{"compound": "MnCuO3", "space_group": "Imm2", "method": "r2SCAN+U", "ρ [g/cc]": 5.94}
{"compound": "Mo6Mg4CuN12", "space_group": "P312", "method": "GGA-PBEsol", "ρ [g/cc]": 6.60, "energy above the lowest-energy combination of other phases [meV per atom]": 103, "electronic density of states at the Fermi level N(E_F) [per eV per atom]": 0.21}
{"compound": "Ba4CuN3", "space_group": "P2/m", "method": "r2SCAN meta-GGA", "ρ [g/cc]": 4.98, "energy above the lowest-energy combination of other phases [meV per atom]": 50, "crystal binding energy relative to isolated atoms [eV/atom]": 3.83, "electronic density of states at the Fermi level N(E_F) [per eV per atom]": 0.18}
{"compound": "WCuO3", "space_group": "P-62m", "method": "r2SCAN meta-GGA", "ρ [g/cc]": 7.98, "energy above the lowest-energy combination of other phases [meV per atom]": 261, "crystal binding energy relative to isolated atoms [eV/atom]": 5.67, "electronic density of states at the Fermi level N(E_F) [per eV per atom]": 0.20}
{"compound": "PtCaO3", "space_group": "Pnma", "system": "treated as non-magnetic", "method": "r2SCAN+rVV10", "ρ [g/cc]": 8.21, "crystal binding energy relative to isolated atoms [eV/atom]": 5.17}
{"compound": "Ge3As2Te6", "space_group": "R-3m", "observed": "density = 6.29 g/cm³ (trigonal, X-ray density)", "method": "vdW-DF3-opt2", "ρ [g/cc]": 6.29, "energy above the lowest-energy combination of other phases [meV per atom]": 8}
{"compound": "MgPtMoO6", "space_group": "P42nm", "method": "r2SCAN meta-GGA", "ρ [g/cc]": 6.96, "energy above the lowest-energy combination of other phases [meV per atom]": 82, "crystal binding energy relative to isolated atoms [eV/atom]": 5.13}
{"compound": "Sc2Ni2Te5", "space_group": "C2/m", "method": "r2SCAN+rVV10", "ρ [g/cc]": 6.00, "energy above the lowest-energy combination of other phases [meV per atom]": 52, "crystal binding energy relative to isolated atoms [eV/atom]": 4.26, "electronic density of states at the Fermi level N(E_F) [per eV per atom]": 0.36}
{"compound": "TlFeO4C", "space_group": "P2_1/c", "method": "r2SCAN+U", "ρ [g/cc]": 5.92, "energy above the lowest-energy combination of other phases [meV per atom]": 37}
{"compound": "CrNbO4 (chromium orthoniobate)", "space_group": "I4_1md", "method": "r2SCAN+U", "ρ [g/cc]": 5.31, "energy above the lowest-energy combination of other phases [meV per atom]": 8}
{"compound": "LuCa2S3", "space_group": "P-3m1", "method": "r2SCAN meta-GGA", "ρ [g/cc]": 4.51, "energy above the lowest-energy combination of other phases [meV per atom]": 7, "crystal binding energy relative to isolated atoms [eV/atom]": 5.21, "electronic density of states at the Fermi level N(E_F) [per eV per atom]": 0.20}
{"compound": "CoTiMoS6", "space_group": "R-3m", "method": "r2SCAN+rVV10", "ρ [g/cc]": 4.15, "energy above the lowest-energy combination of other phases [meV per atom]": 63, "crystal binding energy relative to isolated atoms [eV/atom]": 4.76, "electronic density of states at the Fermi level N(E_F) [per eV per atom]": 0.12}
{"compound": "Au2Ca2O3", "space_group": "Pmma", "method": "r2SCAN meta-GGA", "ρ [g/cc]": 7.88, "energy above the lowest-energy combination of other phases [meV per atom]": 156, "crystal binding energy relative to isolated atoms [eV/atom]": 4.58}
{"compound": "Fe2Ca3B4C4P2", "space_group": "Ccce", "method": "r2SCAN meta-GGA", "ρ [g/cc]": 3.42, "crystal binding energy relative to isolated atoms [eV/atom]": 5.72, "electronic density of states at the Fermi level N(E_F) [per eV per atom]": 0.036}
{"compound": "CuAg2AsO4", "space_group": "P1", "method": "r2SCAN meta-GGA", "ρ [g/cc]": 6.44, "energy above the lowest-energy combination of other phases [meV per atom]": 70, "crystal binding energy relative to isolated atoms [eV/atom]": 3.72}
{"compound": "VRu2O6", "space_group": "P4_2/mnm", "method": "r2SCAN+U", "ρ [g/cc]": 6.23, "electronic density of states at the Fermi level N(E_F) [per eV per atom]": 0.239}
{"compound": "NiZnCuO3", "space_group": "P-1", "method": "r2SCAN+U", "ρ [g/cc]": 6.69, "energy above the lowest-energy combination of other phases [meV per atom]": 63}
{"compound": "SnGeC", "space_group": "P-1", "method": "r2SCAN meta-GGA", "ρ [g/cc]": 5.06, "energy above the lowest-energy combination of other phases [meV per atom]": 48, "crystal binding energy relative to isolated atoms [eV/atom]": 4.87, "electronic density of states at the Fermi level N(E_F) [per eV per atom]": 0.02}
{"compound": "TiHf2N4", "space_group": "Cmc2_1", "method": "r2SCAN meta-GGA", "ρ [g/cc]": 9.84, "energy above the lowest-energy combination of other phases [meV per atom]": 37, "crystal binding energy relative to isolated atoms [eV/atom]": 7.00, "electronic density of states at the Fermi level N(E_F) [per eV per atom]": 0.01}
{"compound": "TaMn2Si", "space_group": "Fm-3m", "method": "r2SCAN meta-GGA", "ρ [g/cc]": 10.69, "energy above the lowest-energy combination of other phases [meV per atom]": 171, "crystal binding energy relative to isolated atoms [eV/atom]": 5.04, "electronic density of states at the Fermi level N(E_F) [per eV per atom]": 0.67}
{"compound": "La6O8(O2)", "space_group": "P21/c", "method": "r2SCAN meta-GGA", "ρ [g/cc]": 6.43, "energy above the lowest-energy combination of other phases [meV per atom]": 16, "crystal binding energy relative to isolated atoms [eV/atom]": 6.71}
{"compound": "Tc4Cu3CaO12", "space_group": "Im-3", "method": "r2SCAN+U", "ρ [g/cc]": 6.42}
{"compound": "PbCuNi2Fe2Y12", "space_group": "Immm", "method": "r2SCAN meta-GGA", "ρ [g/cc]": 5.67, "energy above the lowest-energy combination of other phases [meV per atom]": 20, "crystal binding energy relative to isolated atoms [eV/atom]": 4.37, "electronic density of states at the Fermi level N(E_F) [per eV per atom]": 0.63}
{"compound": "TaHfPd2Se6", "space_group": "C2/m", "method": "r2SCAN+rVV10", "ρ [g/cc]": 7.46, "energy above the lowest-energy combination of other phases [meV per atom]": 70, "crystal binding energy relative to isolated atoms [eV/atom]": 4.87, "electronic density of states at the Fermi level N(E_F) [per eV per atom]": 0.08}